## Ca$_{8}$Fe$_{3}$N$_{8}$ (C2/m, #12)
r2SCAN meta-GGA results
remark: metallic, and in good metals electrons carry most of the heat
bulk over shear modulus: 1.72
longitudinal sound speed: 6.67 km/s
transverse sound speed: 3.82 km/s
mean sound speed: 4.24 km/s
Debye temperature: 503 K
minimum lattice thermal conductivity: 1.3 W/(m K)

## alpha-P$_{3}$N$_{5}$ (C2/c, #15)
r2SCAN meta-GGA results
bulk over shear modulus: 1.65
longitudinal sound speed: 10.0 km/s
transverse sound speed: 5.81 km/s
mean sound speed: 6.45 km/s
Debye temperature: 831 K
minimum lattice thermal conductivity: 2.3 W/(m K)

## V$_{5}$GeB$_{2}$ (I4/mcm, #140)
r2SCAN meta-GGA results
remark: metallic, and in good metals electrons carry most of the heat
bulk over shear modulus: 1.33
longitudinal sound speed: 8.48 km/s
transverse sound speed: 5.20 km/s
mean sound speed: 5.74 km/s
Debye temperature: 761 K
minimum lattice thermal conductivity: 2.1 W/(m K)

## AlC4N2H4Br3 (C2/c)
r²SCAN+rVV10 results
bulk over shear modulus: 1.91
longitudinal sound speed: 3.19 km/s
transverse sound speed: 1.77 km/s
mean sound speed: 1.97 km/s
Debye temperature: 238 K
minimum lattice thermal conductivity: 0.62 W/(m K)

## VCrNiIr (Pmmm, #47)
r2SCAN meta-GGA results
remark: metallic, and in good metals electrons carry most of the heat
bulk over shear modulus: 1.89
longitudinal sound speed: 5.54 km/s
transverse sound speed: 3.09 km/s
mean sound speed: 3.44 km/s
Debye temperature: 439 K
minimum lattice thermal conductivity: 1.2 W/(m K)

## GdRh (Pm-3m)
r2SCAN meta-GGA results
remark: metallic, and in good metals electrons carry most of the heat
bulk over shear modulus: 3.32
longitudinal sound speed: 3.81 km/s
transverse sound speed: 1.76 km/s
mean sound speed: 1.99 km/s
Debye temperature: 216 K
minimum lattice thermal conductivity: 0.55 W/(m K)
observed: Debye temperature = 198 K (CsCl type, polycrystal, calorimetric, heat pulse calorimetry)

## Mg$_{3}$AgZn$_{8}$ (R3m, #160)
r2SCAN meta-GGA results
remark: metallic, and in good metals electrons carry most of the heat
bulk over shear modulus: 1.83
longitudinal sound speed: 4.76 km/s
transverse sound speed: 2.68 km/s
mean sound speed: 2.98 km/s
Debye temperature: 354 K
minimum lattice thermal conductivity: 0.90 W/(m K)

## BaCaGa4 (Immm)
r2SCAN meta-GGA results
remark: metallic, and in good metals electrons carry most of the heat
bulk over shear modulus: 1.49
longitudinal sound speed: 4.25 km/s
transverse sound speed: 2.53 km/s
mean sound speed: 2.80 km/s
Debye temperature: 280 K
minimum lattice thermal conductivity: 0.59 W/(m K)

## La$_{3}$CBi (Pm$\bar{3}$m, #221)
r²SCAN+rVV10 results
remark: metallic, and in good metals electrons carry most of the heat
bulk over shear modulus: 1.62
longitudinal sound speed: 4.02 km/s
transverse sound speed: 2.34 km/s
mean sound speed: 2.60 km/s
Debye temperature: 254 K
minimum lattice thermal conductivity: 0.52 W/(m K)

## Ti$_{3}$AlC (Cmcm, #63)
r2SCAN meta-GGA results
remark: metallic, and in good metals electrons carry most of the heat
bulk over shear modulus: 1.37
longitudinal sound speed: 8.35 km/s
transverse sound speed: 5.08 km/s
mean sound speed: 5.61 km/s
Debye temperature: 687 K
minimum lattice thermal conductivity: 1.7 W/(m K)

## Ag$_{3}$(SeO$_{4}$)F (P$\bar{4}$3m, #215)
r2SCAN meta-GGA results
bulk over shear modulus: 13.0
longitudinal sound speed: 3.60 km/s
transverse sound speed: 0.95 km/s
mean sound speed: 1.08 km/s
Debye temperature: 132 K
minimum lattice thermal conductivity: 0.51 W/(m K)

## Tm$_{6}$FeSb$_{2}$ (P$\bar{6}$2m, #189)
r²SCAN+rVV10 results
remark: metallic, and in good metals electrons carry most of the heat
bulk over shear modulus: 1.65
longitudinal sound speed: 3.60 km/s
transverse sound speed: 2.09 km/s
mean sound speed: 2.32 km/s
Debye temperature: 235 K
minimum lattice thermal conductivity: 0.50 W/(m K)